Computed values

ordered Mg₀.₈Hg₀.₂Se₀.₂Te₀.₈ in Imm2 / DFT-HSE06 / volumetric mass density 4.513 g/cm^3 / ⟨dNN⟩ 2.719 Å / unit cell dimension a 4.533 Å / b-axis lattice constant 22.64 Å / unit-cell parameter c 6.363 Å / mean Mg–neighbor distance (4 nearest neighbors) 2.766 Å
Sr2Pb2S2TeSe in Pm / DFT-HSE06 / volumetric mass density 5.919 g/cm^3 / ⟨dNN⟩ 3.037 Å / mean Se–neighbor distance (6 nearest neighbors) 3.156 Å / mean Te–neighbor distance (6 nearest neighbors) 3.218 Å
Ca₄Ru₄BC₃ in I4mm / DFT-r2SCAN / volumetric mass density 4.386 g/cm^3 / ⟨dNN⟩ 2.397 Å / unit cell dimension a 5.343 Å / unit-cell parameter c 16.22 Å / mean B–neighbor distance (4 nearest neighbors) 2.116 Å / mean C–neighbor distance (4 nearest neighbors) 2.063 Å
YAg3Pd8Bi4 in I4/mmm / DFT-r2SCAN / volumetric mass density 11.45 g/cm^3 / ⟨dNN⟩ 2.861 Å / unit cell dimension a 6.895 Å / unit-cell parameter c 12.81 Å / mean Y–neighbor distance (14 nearest neighbors) 3.104 Å / mean Ag–neighbor distance (14 nearest neighbors) 3.071 Å
Ba₃SrCa₂O₆ in P6̄2m / DFT-r2SCAN / volumetric mass density 5.309 g/cm^3 / ⟨dNN⟩ 2.541 Å / unit cell dimension a 6.214 Å / unit-cell parameter c 6.321 Å / mean Sr–neighbor distance (6 nearest neighbors) 2.595 Å / mean Ca–neighbor distance (6 nearest neighbors) 2.504 Å
RbKCuAuCl₂Br₄ in I4̄m2 / DFT-HSE06 / volumetric mass density 4.118 g/cm^3 / ⟨dNN⟩ 2.639 Å / mean Rb–neighbor distance (12 nearest neighbors) 3.828 Å / mean K–neighbor distance (12 nearest neighbors) 3.828 Å
La8Te11S in C2 / DFT-HSE06 / volumetric mass density 5.216 g/cm^3 / ⟨dNN⟩ 3.128 Å / unit cell dimension a 12.69 Å / b-axis lattice constant 9.324 Å / unit-cell parameter c 15.09 Å / β (conventional cell) 114.7 degrees
ordered V₃Te₀.₅Se₁.₅ in Amm2 / r2SCAN+D3(BJ) / volumetric mass density 6.562 g/cm^3 / ⟨dNN⟩ 2.552 Å / unit cell dimension a 4.496 Å / b-axis lattice constant 4.496 Å / unit-cell parameter c 16.78 Å / mean Te–neighbor distance (5 nearest neighbors) 2.746 Å
TaVO5 in P-1 / DFT-r2SCAN / volumetric mass density 6.677 g/cm^3 / ⟨dNN⟩ 1.799 Å / unit cell dimension a 4.768 Å / b-axis lattice constant 5.410 Å / unit-cell parameter c 6.557 Å / mean Ta–neighbor distance (6 nearest neighbors) 2.004 Å
Fe₄NiPt₃ in I4/mmm / DFT-PBEsol / volumetric mass density 14.04 g/cm^3 / ⟨dNN⟩ 2.622 Å / unit cell dimension a 5.275 Å / unit-cell parameter c 7.372 Å / mean Pt–neighbor distance (12 nearest neighbors) 2.627 Å / mean Ni–neighbor distance (12 nearest neighbors) 2.627 Å
HfTaMnAu₉ in I4/mmm / DFT-r2SCAN / volumetric mass density 16.99 g/cm^3 / ⟨dNN⟩ 2.910 Å / unit cell dimension a 5.871 Å / unit-cell parameter c 24.80 Å / mean Hf–neighbor distance (12 nearest neighbors) 2.936 Å / mean Ta–neighbor distance (12 nearest neighbors) 2.932 Å
K2O6ICl in Pm / DFT-PBEsol / volumetric mass density 3.065 g/cm^3 / ⟨dNN⟩ 1.881 Å / unit cell dimension a 4.407 Å / b-axis lattice constant 6.028 Å / unit-cell parameter c 7.194 Å / β (conventional cell) 107.5 degrees
ZrPtNiPd₃ in R3m / DFT-r2SCAN / volumetric mass density 12.01 g/cm^3 / ⟨dNN⟩ 2.618 Å / unit cell dimension a 5.173 Å / unit-cell parameter c 11.88 Å / mean Ni–neighbor distance (6 nearest neighbors) 2.481 Å / mean Pd–neighbor distance (6 nearest neighbors) 2.551 Å
Lu₃In₃Te₅Se in Cm / DFT-HSE06 / volumetric mass density 6.721 g/cm^3 / ⟨dNN⟩ 3.043 Å / unit cell dimension a 7.419 Å / b-axis lattice constant 12.83 Å / unit-cell parameter c 8.597 Å / β (conventional cell) 106.7 degrees
Li₂MgZrSeS₃ in Pm / DFT-PBEsol / volumetric mass density 3.512 g/cm^3 / ⟨dNN⟩ 2.559 Å / unit cell dimension a 6.386 Å / b-axis lattice constant 3.712 Å / unit-cell parameter c 6.430 Å / β (conventional cell) 109.1 degrees
Cd₈O₂Se₅S in P1 / DFT-HSE06 / volumetric mass density 5.669 g/cm^3 / ⟨dNN⟩ 2.376 Å / unit cell dimension a 6.713 Å / b-axis lattice constant 7.162 Å / unit-cell parameter c 8.275 Å / mean S–neighbor distance (4 nearest neighbors) 2.559 Å
CoNi₅Al₉ in R3 / DFT-r2SCAN / volumetric mass density 4.895 g/cm^3 / ⟨dNN⟩ 2.413 Å / unit cell dimension a 6.922 Å / unit-cell parameter c 14.60 Å / mean Co–neighbor distance (11 nearest neighbors) 2.512 Å / mean Ni–neighbor distance (11 nearest neighbors) 2.529 Å
Cr₇NiMo₈B₈ in Cm / DFT-r2SCAN / volumetric mass density 8.267 g/cm^3 / ⟨dNN⟩ 2.179 Å / unit cell dimension a 7.550 Å / b-axis lattice constant 7.522 Å / unit-cell parameter c 9.032 Å / β (conventional cell) 90.06 degrees
CuAl₂O₄ spinel / DFT-r2SCAN / volumetric mass density 4.585 g/cm^3 / ⟨dNN⟩ 1.914 Å / unit cell dimension a 8.071 Å / mean Cu–neighbor distance (4 nearest neighbors) 1.951 Å; vs experiment: density 4.625 g/cm³ (spinel, X-ray density), a = 8.07 Å (spinel)
Sr₃Tl₆As₄P₂ in P1̄ / DFT-r2SCAN / volumetric mass density 6.952 g/cm^3 / ⟨dNN⟩ 2.819 Å / unit cell dimension a 7.494 Å / b-axis lattice constant 7.494 Å / unit-cell parameter c 9.426 Å / mean As–neighbor distance (3 nearest neighbors) 2.794 Å
Al3GaSbAs3 in R3m / DFT-r2SCAN / volumetric mass density 4.229 g/cm^3 / ⟨dNN⟩ 2.495 Å / unit cell dimension a 8.207 Å / unit-cell parameter c 10.04 Å / mean Sb–neighbor distance (4 nearest neighbors) 2.603 Å / mean As–neighbor distance (4 nearest neighbors) 2.483 Å
ordered K₀.₅Na₀.₅TaS₃ in Cm / DFT-PBEsol / volumetric mass density 4.611 g/cm^3 / ⟨dNN⟩ 2.471 Å / unit cell dimension a 8.830 Å / b-axis lattice constant 8.863 Å / unit-cell parameter c 5.672 Å / β (conventional cell) 90.31 degrees
CuAg₂O in C2/m / DFT-r2SCAN / volumetric mass density 8.937 g/cm^3 / ⟨dNN⟩ 2.166 Å / unit cell dimension a 4.938 Å / b-axis lattice constant 9.302 Å / unit-cell parameter c 4.822 Å / β (conventional cell) 97.81 degrees
ordered Zn₀.₂Hg₀.₈Se₀.₂Te₀.₈ in P1 / DFT-r2SCAN / volumetric mass density 7.392 g/cm^3 / ⟨dNN⟩ 2.670 Å / unit cell dimension a 6.408 Å / b-axis lattice constant 7.814 Å / unit-cell parameter c 7.836 Å / mean Zn–neighbor distance (4 nearest neighbors) 2.612 Å